First-principles data

Formula  Space group  System  Functional  Result
Hf₂CsSe₆  Immm  -  PBEsol, harmonic  lowest optical phonon at Γ (negative if imaginary) by PBEsol 28 cm⁻¹; highest phonon at Γ without the LO shift by PBEsol 234 cm⁻¹; lowest phonon among the waves that double the cell (negative if imaginary) by PBEsol 11 cm⁻¹; most imaginary phonon (negative, or 0 if there is none) by PBEsol 0 cm⁻¹; top of the phonon spectrum by PBEsol 237 cm⁻¹; mean phonon frequency by PBEsol 132 cm⁻¹
ordered Na₀.₅Li₀.₅LuO₂  R3m  element: Lu  PBEsol, harmonic  lowest optical phonon at Γ (negative if imaginary) by PBEsol 37 cm⁻¹; highest phonon at Γ without the LO shift by PBEsol 694 cm⁻¹; lowest phonon among the waves that double the cell (negative if imaginary) by PBEsol 20 cm⁻¹; most imaginary phonon (negative, or 0 if there is none) by PBEsol 0 cm⁻¹; top of the phonon spectrum by PBEsol 738 cm⁻¹; mean phonon frequency by PBEsol 296 cm⁻¹
Pb₆NdLi  Fm3̄m  element: Li  PBEsol, harmonic  lowest optical phonon at Γ (negative if imaginary) by PBEsol 30 cm⁻¹; highest phonon at Γ without the LO shift by PBEsol 140 cm⁻¹; lowest phonon among the waves that double the cell (negative if imaginary) by PBEsol 25 cm⁻¹; most imaginary phonon (negative, or 0 if there is none) by PBEsol 0 cm⁻¹; top of the phonon spectrum by PBEsol 140 cm⁻¹; mean phonon frequency by PBEsol 71 cm⁻¹
ordered CsHg₀.₅Zn₀.₅F₃  Fm3̄m  -  PBEsol, harmonic  lowest optical phonon at Γ (negative if imaginary) by PBEsol 74 cm⁻¹; highest phonon at Γ without the LO shift by PBEsol 438 cm⁻¹; lowest phonon among the waves that double the cell (negative if imaginary) by PBEsol 55 cm⁻¹; most imaginary phonon (negative, or 0 if there is none) by PBEsol 0 cm⁻¹; top of the phonon spectrum by PBEsol 438 cm⁻¹; mean phonon frequency by PBEsol 164 cm⁻¹
LaCN₂I  P2₁/m  -  PBEsol, harmonic  lowest optical phonon at Γ (negative if imaginary) by PBEsol 42 cm⁻¹; highest phonon at Γ without the LO shift by PBEsol 2129 cm⁻¹; lowest phonon among the waves that double the cell (negative if imaginary) by PBEsol 15 cm⁻¹; most imaginary phonon (negative, or 0 if there is none) by PBEsol 0 cm⁻¹; top of the phonon spectrum by PBEsol 2192 cm⁻¹; mean phonon frequency by PBEsol 425 cm⁻¹
LuAcO3  Imma  -  PBEsol, harmonic  lowest optical phonon at Γ (negative if imaginary) by PBEsol -40 cm⁻¹; highest phonon at Γ without the LO shift by PBEsol 655 cm⁻¹; lowest phonon among the waves that double the cell (negative if imaginary) by PBEsol -74 cm⁻¹; most imaginary phonon (negative, or 0 if there is none) by PBEsol -74 cm⁻¹; top of the phonon spectrum by PBEsol 656 cm⁻¹
sodium sulfide  P6̄2m  -  PBEsol, harmonic  lowest optical phonon at Γ (negative if imaginary) by PBEsol 71 cm⁻¹; highest phonon at Γ without the LO shift by PBEsol 251 cm⁻¹; lowest phonon among the waves that double the cell (negative if imaginary) by PBEsol 65 cm⁻¹; most imaginary phonon (negative, or 0 if there is none) by PBEsol 0 cm⁻¹; top of the phonon spectrum by PBEsol 293 cm⁻¹; mean phonon frequency by PBEsol 162 cm⁻¹
Ni₂KP₂  I4/mmm  -  PBEsol, harmonic  lowest optical phonon at Γ (negative if imaginary) by PBEsol 114 cm⁻¹; highest phonon at Γ without the LO shift by PBEsol 360 cm⁻¹; lowest phonon among the waves that double the cell (negative if imaginary) by PBEsol 49 cm⁻¹; most imaginary phonon (negative, or 0 if there is none) by PBEsol 0 cm⁻¹; top of the phonon spectrum by PBEsol 360 cm⁻¹; mean phonon frequency by PBEsol 207 cm⁻¹
Hg₃Te₂I₂  R32  -  PBEsol, harmonic  lowest optical phonon at Γ (negative if imaginary) by PBEsol -25 cm⁻¹; highest phonon at Γ without the LO shift by PBEsol 184 cm⁻¹; lowest phonon among the waves that double the cell (negative if imaginary) by PBEsol -27 cm⁻¹; most imaginary phonon (negative, or 0 if there is none) by PBEsol -27 cm⁻¹; top of the phonon spectrum by PBEsol 184 cm⁻¹
MgBa₂F₆  I4/mmm  -  PBEsol, harmonic  lowest optical phonon at Γ (negative if imaginary) by PBEsol 75 cm⁻¹; highest phonon at Γ without the LO shift by PBEsol 534 cm⁻¹; lowest phonon among the waves that double the cell (negative if imaginary) by PBEsol -70 cm⁻¹; most imaginary phonon (negative, or 0 if there is none) by PBEsol -70 cm⁻¹; top of the phonon spectrum by PBEsol 573 cm⁻¹
SnPdTl₂Se₄  I4/mcm  element: Tl  PBEsol, harmonic  lowest optical phonon at Γ (negative if imaginary) by PBEsol 17 cm⁻¹; highest phonon at Γ without the LO shift by PBEsol 252 cm⁻¹; lowest phonon among the waves that double the cell (negative if imaginary) by PBEsol 11 cm⁻¹; most imaginary phonon (negative, or 0 if there is none) by PBEsol 0 cm⁻¹; top of the phonon spectrum by PBEsol 257 cm⁻¹; mean phonon frequency by PBEsol 108 cm⁻¹
Os₂SiB₂  I4/mmm  -  PBEsol, harmonic  lowest optical phonon at Γ (negative if imaginary) by PBEsol 151 cm⁻¹; highest phonon at Γ without the LO shift by PBEsol 739 cm⁻¹; lowest phonon among the waves that double the cell (negative if imaginary) by PBEsol 96 cm⁻¹; most imaginary phonon (negative, or 0 if there is none) by PBEsol 0 cm⁻¹; top of the phonon spectrum by PBEsol 762 cm⁻¹; mean phonon frequency by PBEsol 371 cm⁻¹